Calculated properties

Stillinger-Weber (force field) gives ordered CdS<sub>0.25</sub>Se<sub>0.5</sub>Te<sub>0.25</sub> [Cm] a shear modulus (Hill average) of 29.21 GPa, a Young's modulus (Hill average) of 73.75 GPa, a Poisson's ratio (Hill average) of 0.263, a longitudinal speed of sound in a polycrystal of 4.021 km/s, a transverse speed of sound in a polycrystal of 2.282 km/s and an elastic Debye temperature of 247.6 K.
DFT (r2SCAN) predicts that B2 RhAl [Pm-3m] has an elastic constant C44 of 122.5 GPa, a Poisson's ratio (Hill average) of 0.289, a longitudinal speed of sound in a polycrystal of 6.626 km/s, a transverse speed of sound in a polycrystal of 3.611 km/s and an elastic Debye temperature of 507.5 K.
rigid-ion Morse (force field) gives Al<sub>2</sub>SnO<sub>5</sub> [Cmcm] (under biaxial strain of +0.8% in the (001) plane) a volume of 10.9 Å³/atom.
DFT-PBEsol predicts that B1 CdTe has a density of states within about 0.2 eV of the Fermi level of 0.434 states/eV per atom and a mean Fermi velocity of 5.922 10⁵ m/s.
PW91 predicts that Ti<sub>3</sub>Sn [Fm-3m] has a volume of 18.0 Å³/atom.
DFT-PBEsol gives TaMoW<sub>2</sub> [F-43m] (same cell size and shape as TaNbW<sub>2</sub>) a density of states within about 0.2 eV of the Fermi level of 0.435 states/eV per atom and a mean Fermi velocity of 7.394 10⁵ m/s.
SevenNet-l3i5 (machine-learned potential) gives Co<sub>3</sub>PtSi<sub>4</sub> [R3] a formation energy of -0.56 eV/atom.
DFT-PBEsol gives In<sub>2</sub>GaPAs<sub>2</sub> [P-4m2] (under biaxial strain of +2% in the (001) plane) a lattice constant a of 4.228 Å, a lattice constant c of 17.33 Å, a density of 5.148 g/cm³, a mean distance to the nearest neighbour of 2.533 Å, a shortest distance from Ga to its first shell of neighbours of 2.446 Å and a longest distance from Ga to its first shell of neighbours of 2.496 Å.
DFT-PBEsol gives Cu<sub>2</sub>ZnSnS<sub>4</sub> [I-4] (under biaxial strain of -1% in the (001) plane) an energy relative to the unstrained cell of 1.144 meV/atom and a mean in-plane stress, positive in tension of -0.870 GPa.
DFT (LDA) predicts that Ag<sub>2</sub>MgPb [P6<sub>3</sub>/mmc] (remark: doubtful: it includes the strain energy of another functional's geometry) has a formation energy of 0.14 eV/atom.
DFT (r2SCAN) gives double perovskite LiSr<sub>2</sub>ReO<sub>6</sub> [Fm-3m] a formation energy of -2.57 eV/atom.
rVV10 predicts that ordered W<sub>0.25</sub>Mo<sub>0.75</sub>Te<sub>2</sub> [P-6m2] (-3% strain along the [11-20] axis, no transverse cell relaxation) has an energy relative to the unstrained cell of 9.393 meV/atom and a uniaxial stress, positive in tension of -3.946 GPa.